DFT results

Experiment gives SnSe2 (P-3m1) at ambient pressure a band gap of 1.0 eV. rev-vdW-DF2 gives rhombohedral SnSe2 (space group R3m) (at 0.5 GPa) a calculated VBM–CBM gap of 0.00 eV. HISS gives orthorhombic Li2PdSe2 (space group Cmc21) a calculated VBM–CBM gap of 1.41 eV.